formula  space group  case  functional  result
NiCu3Ag2  #164  uniaxial [0001] strain of +2%, laterally clamped  DFT (r2SCAN)  mean distance to the closest neighbouring atom 2.589 Å; shortest Ag–X distance (X in the first shell) 2.691 Å; longest Ag–X distance (X = first-shell neighbor) 2.767 Å
MgCuGa  I4mm  on the lattice of MgPdGa  DFT (r2SCAN)  mean distance to the closest neighbouring atom 2.650 Å; ⟨d⟩ from the Cu site to its 14 NNs 2.917 Å
NbTa2Mo  #225  lattice fixed to that of NbW2Mo  DFT (r2SCAN)  mean distance to the closest neighbouring atom 2.764 Å; ⟨d⟩ from the Ta site to its 8 NNs 2.764 Å
Al6N4PAs  #156  lattice fixed to that of Ga6N4PAs  DFT (r2SCAN)  mean distance to the closest neighbouring atom 2.014 Å
Ba3SrN4Br2  #1  lattice fixed to that of Ba3SrN4I2  DFT (r2SCAN)  mean distance to the closest neighbouring atom 2.217 Å; ⟨d⟩ from the Br site to its 6 NNs 3.546 Å
NbCo2Cu  #225  lattice fixed to that of NbCo2Al  DFT (r2SCAN)  mean distance to the closest neighbouring atom 2.570 Å; ⟨d⟩ from the Cu site to its 8 NNs 2.570 Å
Ta3ZrVN5  #156  lattice fixed to that of Ta3NbVN5  DFT (r2SCAN)  mean distance to the closest neighbouring atom 2.173 Å; ⟨d⟩ from the Zr site to its 6 NNs 2.286 Å
AlB2-type TiB2  #191  +2.4% biaxial (10-10) strain at constant perpendicular cell length  DFT (r2SCAN)  mean distance to the closest neighbouring atom 1.967 Å; shortest B–X distance (X in the first shell) 1.750 Å; longest B–X distance (X = first-shell neighbor) 1.776 Å
CdZn3Ge2O8  #166  lattice fixed to that of CdZn3Sn2O8  DFT (r2SCAN)  mean distance to the closest neighbouring atom 1.940 Å; ⟨d⟩ from the Ge site to its 4 NNs 1.829 Å
TiMnTe4  #164  +1.5% shear, axes [11-20] and [0001]  r²SCAN+rVV10  mean distance to the closest neighbouring atom 2.730 Å; shortest Ti–X distance (X in the first shell) 2.772 Å; longest Ti–X distance (X = first-shell neighbor) 2.776 Å
NaBO2  C2/c  on the lattice of AgBO2  HSE06+D3  mean distance to the closest neighbouring atom 1.668 Å; ⟨d⟩ from the Na site to its 2 NNs 2.263 Å
Ga4Se3S  #186  +2.4% biaxial (0001) strain at constant perpendicular cell length  r²SCAN+D3(BJ)  mean distance to the closest neighbouring atom 2.440 Å; shortest Ga–X distance (X in the first shell) 2.398 Å; longest Ga–X distance (X = first-shell neighbor) 2.472 Å